Computed values

The (001) facet of PtCu$_2$ [I4$_1$/amd, tetragonal] (slab thickness = 11.1 Å) was studied in HSE06 hybrid DFT (remark: doubtful: it includes the strain energy of another functional's geometry), where its surface energy γ equals 1.73 J/m^2.